{"formula": "Bi1 Se3 Si1", "sg": "No. 148", "xc": "HSE12", "calculated band gap [eV]": 1.52}
{"formula": "Al1 In1 La1", "sg": "No. 194", "xc": "DFT-HSE06", "remark": "doubtful: it relaxed to a cell whose proportions differ from the given one's by over 8%", "bulk modulus [GPa]": 54}
{"formula": "As1 Ru1 Se1", "sg": "No. 14", "xc": "DFT-PBEsol", "volume [Å³/atom]": 17.3}
{"formula": "Ba1 Ge1 Sr1", "sg": "No. 216", "xc": "PET-OMAD-S (machine-learned potential)", "shear modulus (Hill average) [GPa]": 10.31, "Young's modulus (Hill average) [GPa]": 27.17, "elastic constant C11 [GPa]": 52.92, "elastic constant C12 [GPa]": 10.93, "elastic constant C44 [GPa]": 6.12, "Poisson's ratio (Hill average)": 0.318}
{"formula": "Br2 Ca1 Hg1", "sg": "No. 166", "xc": "DFT-r2SCAN", "lowest optical phonon at the zone centre (negative if imaginary) [cm⁻¹]": 15.91, "mean electronic relative permittivity": 3.265, "long-wavelength refractive index (mean over directions)": 1.807, "birefringence (extraordinary less ordinary index)": -0.061}
{"formula": "Ca2 Mg1 Y1", "sg": "No. 99", "xc": "TPSS", "volume [Å³/atom]": 34.2}
{"formula": "Fe4 Pd1 Ti1", "sg": "No. 216", "xc": "EAM (force field)", "volume [Å³/atom]": 13.1}
{"formula": "Cs2Rb2AuIBr2", "sg": "Cmmm", "xc": "WC", "mean electron effective mass [m_e]": 0.56}